(101) Mg6CrVO8 surface (space group #123), top layer MgCrO2, then Mg2O2
functional: DFT (r2SCAN)
WF: 3.24 eV

(001) Fe3Ir surface (space group #123), top layer FeIr, then 2 Fe
functional: DFT (r2SCAN)
WF: 4.37 eV

(100) rock-salt GdTe surface, top layer GdTe, then GdTe
functional: r2SCAN+rVV10
WF: 2.76 eV

(001) MoAl4 surface (space group #8), top layer 2 Al, then 2 Al
functional: DFT (r2SCAN)
WF: 4.23 eV

(100) β'-Mo9O26 surface, top layer O, then Mo
functional: DFT (r2SCAN)
WF: 6.61 eV

(001) NdOs2Si2 surface (space group #139), top layer Nd, then Si
functional: DFT (r2SCAN)
WF: 2.31 eV

(0001) Ca3AuAl3Si2 surface (space group #189), top layer Al3Si2, then Ca3Au
functional: DFT (r2SCAN)
WF: 5.03 eV

(20-1) Zr2Nb2C3 surface (space group #12), top layer Zr, then C
functional: DFT (r2SCAN)
WF: 3.43 eV

ErMgPd (space group P-62m), (10-10) surface, ending in Er over Pd
functional: DFT (r2SCAN)
WF: 3.21 eV

(101) La6Co13Sn surface (space group #140), top layer Co, then La, Co and Co
functional: DFT (r2SCAN)
WF: 2.89 eV

DyCuSb2 (space group P4/nmm), (101) surface, ending in Sb over CuSb
functional: DFT (r2SCAN)
WF: 4.56 eV

(110) antiperovskite Ti3InC surface (space group #221), top layer a half-occupied layer of Ti, then TiInC
functional: DFT (r2SCAN)
WF: 3.62 eV

(10-11) Co2Ir3 surface (space group #166), top layer Co, then Co
functional: DFT (r2SCAN)
WF: 4.80 eV

(110) FeGa4Al surface (space group #140), top layer Ga, then FeAl
functional: DFT (r2SCAN)
WF: 4.22 eV

Pt2Sn3 (space group P63/mmc), (10-10) surface, ending in half a plane of Sn over PtSn
functional: DFT (r2SCAN)
WF: 4.53 eV

(110) stannite Cu2HgSnS4 surface, top layer HgSnS2, then S
functional: DFT (r2SCAN)
WF: 5.21 eV

(001) LaIr2B2C surface (space group #139), top layer LaC, then B
functional: DFT (r2SCAN)
WF: 2.74 eV

(110) PdGa5 surface (space group #140), top layer a half-occupied layer of Ga, then Ga
functional: DFT (r2SCAN)
WF: 4.15 eV

(111) antiperovskite Sc3AlC surface (space group #221), top layer a half-occupied layer of C, then Sc3Al
functional: DFT (r2SCAN)
WF: 4.32 eV

(10-10) anti-NiAs-type NbN surface, top layer Nb, then 2 N
functional: DFT (r2SCAN)
WF: 3.66 eV
experiment: NbN (phase not stated): work function = 3.92 eV

(101) HgCd4O5 surface (space group #12), top layer HgCd4O5, then HgCd4O5
functional: DFT (r2SCAN)
WF: 4.91 eV

Tm6Ni2Ga (space group Immm), (101) surface, ending in half a plane of Ga over TmNi
functional: DFT (r2SCAN)
WF: 3.65 eV

CaAs (space group P-62m), (0001) surface, ending in 2 As over 3 Ca
functional: r2SCAN+rVV10
WF: 4.51 eV

(0001) Ti4InGaN2 surface (space group #187), top layer Ti, then N, Ti and Ga
functional: DFT (r2SCAN)
WF: 4.80 eV

(001) HgGeSe surface (space group #11), top layer GeSe, then GeSe
functional: r2SCAN+rVV10
WF: 4.26 eV

(11-2) La5Ir2O12 surface (space group #12), top layer O, then IrO4
functional: DFT (r2SCAN)
WF: 4.07 eV

ScHf3Si4 (space group Pm), (001) surface, ending in half a plane of Sc over Si
functional: DFT (r2SCAN)
WF: 3.40 eV

(10-1) La4IrPtAu2 surface (space group #10), top layer La, then PtAu
functional: DFT (r2SCAN)
WF: 3.15 eV

LaMg2Ni2 (space group C2/m), (001) surface, ending in Mg over Ni
functional: DFT (r2SCAN)
WF: 3.12 eV

(0001) ZrRhSn surface (space group #190), top layer a half-occupied layer of Rh, then 3 Sn
functional: DFT (r2SCAN)
WF: 4.65 eV

GaV2O5 (space group P-1), (01-1) surface, ending in Ga over half a plane of O, O and V
functional: DFT (r2SCAN)
WF: 4.93 eV

(10-11) La2Ga2Te surface (space group #166), top layer La, then Ga
functional: r2SCAN+rVV10
WF: 2.64 eV